Simulation summary

Formula; Symmetry; Case; Theory; Remark; Result; measured
TiNbO4; I-4m2; -; HSE03; -; magnetic moment per atom 0.15 μB per atom; -
B4P3N; P-43m; -; GFN1-xTB (tight binding); -; bulk elastic modulus 196 GPa; -
ordered GeS0.5Te0.5; Pm; neutral Te vacancy (V_Te), relative to the pure elements, supercell of 32 atoms; vdW-DF-cx; doubtful: it includes the strain energy of another functional's geometry; ΔEf 1.52 eV; -
WIrO4; Cmmm; (100) surface, 9.9 Å film; BLYP; doubtful: it includes the strain energy of another functional's geometry; specific surface energy 1.54 J m-2; -
Mo3TlTe3; P6_3/m; Se dopant on a Te site (Se_Te), 8.33% Se-doped; PBE; -; "unit-cell parameter a 9.719 Å; unit-cell parameter c 4.599 Å; average nearest-neighbor distance at the 4-coordinate dopant site 2.670 Å; change in cell volume per atom -0.590 %"; -
Sb2Se2Te; R3m; 2D sheet, 2 ML; LAK; doubtful; conduction band minimum below the vacuum level 4.86 eV; -
ordered PtGe0.5Si0.5; Pmc2_1; Sb dopant on a Si site (Sb_Si), 25% Sb-doped, at a (001) biaxial strain of +1% (ordered structure's axes); PBEsol; -; electronic density of states near the Fermi level (within about 0.4 eV) 0.291 states/eV per atom; -
bct In; -; (001)-oriented surface, 6.8 Å slab; r2SCAN; doubtful: the k-mesh, or the interpolation on it, may be too coarse; specific surface energy 0.38 J m-2; In (I4/mmm): mean surface energy = 0.63 J/m² (generally measured just below the melting point)
ZnCdHg2S4; P-42m; -; Stillinger-Weber (force field); -; bulk elastic modulus 67 GPa; -
PdAu; R-3m; (11-20)-oriented surface, 5.6 Å slab; PBEsol; -; "average nearest-neighbor distance ⟨dNN⟩ 2.724 Å; geometric slab thickness excluding atomic radii 4.111 Å; min. internuclear distance 2.710 Å"; -
HfS2; -; neutral S vacancy (V_S) in a sheet, 36-atom supercell; PBEsol; -; work function Φ 5.74 eV; -
Sb4SeSTe4; P1; As dopant on a Te site (As_Te) (site 1 of 4), 1-in-12 replacement; r2SCAN; -; "unit-cell parameter a 4.178 Å; b-axis lattice constant 7.308 Å; unit-cell parameter c 10.71 Å; average nearest-neighbor distance at the 3-coordinate dopant site 2.748 Å; change in cell volume per atom -2.647 %"; -